Calculated properties

Calculations on gaseous SbH2(SiH3) (name: dihydrido(silyl)antimony) with binary-encounter-Bethe (BEB) theory on G0W0 levels//ωB97X-D3(BJ) (remark: not checked against measurements) yield an electron ionization (EI) cross-section peak energy of 54 eV.

Calculations on gaseous AlMe2(O2CH) (name: (formato)dimethylaluminium) with binary-encounter-Bethe (BEB) theory on G0W0 levels//ωB97X-D3(BJ) (remark: not checked against measurements) yield an electron ionization (EI) cross-section peak energy of 77 eV.

Calculations on gaseous BaCl2 (name: barium dichloride) with binary-encounter-Bethe (BEB) theory on G0W0 levels//ωB97X-D3(BJ) (remark: not checked against measurements; too low, as an outer core shell is left out) yield an electron ionization (EI) cross-section peak energy of 56 eV.

With binary-encounter-Bethe (BEB) theory on G0W0 levels//ωB97X-D3(BJ), we obtain for gaseous Ga(C5Me5)Me2 (name: dimethyl(pentamethylcyclopentadienyl)gallium) (remark: not checked against measurements) an electron ionization (EI) cross-section peak energy of 70 eV.

With binary-encounter-Bethe (BEB) theory on G0W0 levels//ωB97X-D3(BJ), we obtain for gaseous Se(OH)2 (name: dihydroxoselenium) (remark: not checked against measurements) an electron ionization (EI) cross-section peak energy of 78 eV.

With binary-encounter-Bethe (BEB) theory on G0W0 levels//ωB97X-D3(BJ), we obtain for gaseous Al(tBu) (name: (tert-butyl)aluminium) (remark: not checked against measurements) an electron ionization (EI) cross-section peak energy of 64 eV.

With binary-encounter-Bethe (BEB) theory on G0W0 levels//ωB97X-D3(BJ), we obtain for gaseous Ga(tBu) (name: (tert-butyl)gallium) (remark: not checked against measurements) an electron ionization (EI) cross-section peak energy of 69 eV.

Calculations on gaseous InH(NEtMe) (name: (ethylmethylamido)hydridoindium) with binary-encounter-Bethe (BEB) theory on G0W0 levels//ωB97X-D3(BJ) (remark: not checked against measurements) yield an electron ionization (EI) cross-section peak energy of 72 eV.

Calculations on gaseous In(CF3)3 (name: tris(trifluoromethyl)indium) with binary-encounter-Bethe (BEB) theory on G0W0 levels//ωB97X-D3(BJ) (remark: not checked against measurements) yield an electron ionization (EI) cross-section peak energy of 116 eV.

With binary-encounter-Bethe (BEB) theory on G0W0 levels//ωB97X-D3(BJ), we obtain for gaseous NCO (name: the neutral radical of the isocyanato ligand) (remark: not checked against measurements) an electron ionization (EI) cross-section peak energy of 94 eV.

With binary-encounter-Bethe (BEB) theory on G0W0 levels//ωB97X-D3(BJ), we obtain for gaseous HC3N (name: cyanoacetylene) (remark: not checked against measurements) an electron ionization (EI) cross-section peak energy of 80 eV.

Calculations on gaseous GaMe2(OSiH3) (name: dimethyl(siloxo)gallium) with binary-encounter-Bethe (BEB) theory on G0W0 levels//ωB97X-D3(BJ) (remark: not checked against measurements) yield an electron ionization (EI) cross-section peak energy of 74 eV.

Calculations on gaseous Si(nPr)(OMe) (name: methoxo(propyl)silicon) with binary-encounter-Bethe (BEB) theory on G0W0 levels//ωB97X-D3(BJ) (remark: not checked against measurements) yield an electron ionization (EI) cross-section peak energy of 71 eV.

With binary-encounter-Bethe (BEB) theory on G0W0 levels//ωB97X-D3(BJ), we obtain for gaseous SiCl2(NH2) (name: amidodichlorosilicon) (remark: not checked against measurements) an electron ionization (EI) cross-section peak energy of 68 eV.

Calculations on gaseous SbMe2(NHMe) (name: dimethyl(methylamido)antimony) with binary-encounter-Bethe (BEB) theory on G0W0 levels//ωB97X-D3(BJ) (remark: not checked against measurements) yield an electron ionization (EI) cross-section peak energy of 67 eV.

Calculations on gaseous AlMe(OSiMe3) (name: methyl(trimethylsiloxo)aluminium) with binary-encounter-Bethe (BEB) theory on G0W0 levels//ωB97X-D3(BJ) (remark: not checked against measurements) yield an electron ionization (EI) cross-section peak energy of 68 eV.

Calculations on gaseous TeMe(SH) (name: methyl(sulfanyl)tellurium) with binary-encounter-Bethe (BEB) theory on G0W0 levels//ωB97X-D3(BJ) (remark: not checked against measurements) yield an electron ionization (EI) cross-section peak energy of 58 eV.